Calculated properties

Pm-3m SmRh(110) on F-43m AlAs(110) was studied in r²SCAN+rVV10 (remark: this method failed a lab check: work of separation), where its work of interfacial separation equals 1.88 J m⁻².
Within HSE06 with spin–orbit coupling, the Hg0.25Zn0.75Se0.75Te0.25/Hg0.5Zn0.375Mg0.125S0.6875Te0.3125 interface on a (001) InP substrate is found to have a conduction-band edge of Hg0.5Zn0.375Mg0.125S0.6875Te0.3125 above that of Hg0.25Zn0.75Se0.75Te0.25 of -0.330 eV, a valence-band edge of Hg0.25Zn0.75Se0.75Te0.25 above that of Hg0.5Zn0.375Mg0.125S0.6875Te0.3125 of 0.049 eV, a calculated bandgap of Hg0.25Zn0.75Se0.75Te0.25 of 1.199 eV and a calculated bandgap of Hg0.5Zn0.375Mg0.125S0.6875Te0.3125 of 0.918 eV.
1L GeSe contacted by Ag(111) was studied in r²SCAN+rVV10, where its energy per unit area to separate the interface into unrelaxed slabs equals 0.903 J m⁻², its interlayer spacing at the contact equals 2.716 angstrom, its work function Φ of the contact equals 4.474 eV and its change in E_vac after adding the 2D layer equals -0.139 eV.
Within r²SCAN+rVV10, Tl(0001)/BeO(10−10) (wurtzite structure) (remark: this method failed a lab check: a work of adhesion's change between two substrates) is found to have a work of separation (WoS) of 0.40 J m⁻², an adhesion work (no more than twice the surface energy of the metal) of 0.40 J m⁻² and a wetting angle of 99 degrees.
Within r²SCAN+rVV10 with HSE06 band edges, Mo(110)/Sc2O3(110) (bixbyite structure) is found to have an n-type Schottky barrier height of 1.45 eV.
Within dielectric-dependent PBE0, the a-Hf0.8B0.2O1.9/GaN insulator-semiconductor interface (remark: a learned potential made the glass) is found to have a calculated energy gap of the insulator of 6.321 eV.
Within r²SCAN+rVV10, 1L MoTe2 contacted by VTe2 is found to have an energy per unit area to separate the interface into unrelaxed slabs of 0.330 J m⁻², an interlayer spacing at the contact of 3.598 angstrom, a work function Φ of the contact of 4.825 eV and a change in E_vac after adding the 2D layer of -0.137 eV.
the β-Ga2O3/β-Al1.5Ga0.5O3 interface on a (−201) β-Al1.25In0.25Ga0.5O3 substrate was studied in a dielectric-dependent hybrid with spin–orbit coupling, where its conduction-band edge of β-Al1.5Ga0.5O3 above that of β-Ga2O3 equals 1.230 eV, its calculated bandgap of β-Ga2O3 equals 5.153 eV and its calculated bandgap of β-Al1.5Ga0.5O3 equals 6.774 eV.
Within HSE06 with spin–orbit coupling, the Mg0.3125Cd0.125Zn0.5625O/ZnO interface on a (0001) GaN substrate (remark: this method failed a lab check: barrier for holes) is found to have a valence-band edge of Mg0.3125Cd0.125Zn0.5625O above that of ZnO of -0.121 eV.
Within DFT-r2SCAN, amorphous SiO2/predominantly crystalline HfO2 with an oxide layer of 50% cesium and 50% thallium (remark: a learned potential made the glass) is found to have a ΔV_th of -1.722 V, an additional thickness of 3.370 angstrom and an energy per cation with respect to the bulk crystalline oxide of -1.212 eV.
Within r²SCAN with HSE06's opening, amorphous SiO2/largely crystalline HfO2 with an oxide layer of 50% In and 50% Th (remark: a learned potential made the glass) is found to have a calculated band gap E_g of the slab of 4.358 eV.
Fd-3m NdMg2(111) on Pm-3m NdB6(111) was studied in r²SCAN+rVV10, where its work of interfacial separation equals 2.48 J m⁻², its d_min (film–substrate) equals 2.78 angstrom and its Φ(NdMg2) − Φ(NdB6) equals -0.79 eV.
Within DFT-HSE06, N impurity on a mixed (Ge,Si) site at the interface between NiSi0.5Ge0.5(010) and Si0.5Ge0.5(001) (1.62×10¹⁴ per cm²) (remark: another sort of site lies lower; a lone dopant may differ; an idealized interface; the same calculation in r2SCAN failed its lab check) is found to have an E_rel (Ge site, Si0.5Ge0.5 interior, main interface site = 0) of 1.81 eV, a relative energy (substituting for Ge in atomic layer 3 of Si0.5Ge0.5, vs. main interface site) of 1.12 eV, an E(Ge site, 1st atomic layer of Si0.5Ge0.5) − E(main interface site) of 0.00 eV, an E(interstitial at interface) − E(main interface site) of -0.38 eV, an E(X_Si, interface) − E(X, main interface site) of 0.06 eV and an E_rel (Ge site, NiSi0.5Ge0.5 interior, main interface site = 0) of 3.03 eV.
As in place of Si at the interface of CoSi(001) on Si(001) (1.35×10¹⁴ per cm²) was studied in DFT-HSE06 (remark: a nearly equal site gives another shift; the contact is strongly strained; the reference site may not be converged; an idealized interface; the same calculation in r2SCAN failed its lab check), where its segregation energy relative to bulk silicon equals -0.91 eV, its E(solute at interface) − E(solute in bulk CoSi) equals -1.90 eV and its partition energy in CoSi relative to Si equals 0.99 eV.
Pt2Si(101) [I4/mmm] with an AuSn(10-10) [P6_3/mmc] overlayer was studied in r²SCAN+rVV10, where its work of interfacial separation equals 1.69 J m⁻², its d_min (film–substrate) equals 2.50 angstrom and its Φ(AuSn) − Φ(Pt2Si) equals -0.68 eV.
the a-LaPO4/Ge insulator-semiconductor interface was studied in r²SCAN with hybrid band edges (remark: a learned potential made the glass; this method failed its lab check), where its conduction band offset (LaPO4 minus Ge) equals 3.884 eV and its valence band offset (barrier for holes from Ge into LaPO4) equals 2.993 eV.
Pt(001) on LiTaO3(11−20) (lithium niobate structure) was studied in r²SCAN+rVV10, where its metal–substrate distance equals 1.63 angstrom.
Within r²SCAN+rVV10, DyH2(111) [Fm-3m] with a CuSe2(101) [Pnnm] overlayer is found to have a work of interfacial separation of 2.62 J m⁻², a d_min (film–substrate) of 2.72 angstrom and a Φ(CuSe2) − Φ(DyH2) of 2.26 eV.
P in place of Si at the interface of SiO2 on Si(001), model with a dimer (1.69×10¹⁴ per cm²) was studied in DFT-r2SCAN (remark: energies inside the oxide are probably several eV too high; an idealized interface; this method failed its lab check), where its relative energy E_rel on an interior Si lattice site (main interface site taken as zero) equals 0.27 eV, its substitutional dopant energy in the sixth silicon atomic layer from the interface, referenced to the primary interface site equals 0.28 eV, its dopant energy on the Si lattice site in the third Si atomic layer from the interface, relative to the primary interface site equals 0.22 eV, its solute energy relative to the main interface site (Si site, second atomic layer on the Si side) equals 0.00 eV, its energy change on moving the impurity from the main interface site to a substitutional site in the first silicon atomic layer equals 1.16 eV and its E_rel (Si site, SiO2 interior, main interface site = 0) equals 4.94 eV.
a-HfO2 covered by largely disordered LaOs, interfacial oxygen 7 nm⁻² was studied in r²SCAN with HSE06 band edges (remark: a learned potential made the glass; doubtful), where its p-type Schottky barrier height equals 4.365 eV.
Within r²SCAN with HSE06 band edges, a-ZrO2 covered by crystalline NbTaN2, interfacial oxygen 2 nm⁻² (remark: a learned potential made the glass; doubtful) is found to have a p-type Schottky barrier height of 3.80 eV.
TaC on Ga2AsP(110) was studied in DFT-r2SCAN, where its interface energy equals 1.11 J m⁻².
P21/m ZrTe3(001) on Pnma ScAlO3(100) was studied in r²SCAN+rVV10 (remark: this method failed a lab check: work of separation), where its work of interfacial separation equals 0.47 J m⁻².
a-ZrO2 covered by crystalline MoTiN2, interfacial oxygen 2 nm⁻² was studied in DFT-r2SCAN (remark: a learned potential made the glass; this method failed its lab check), where its effective work function equals 4.260 eV.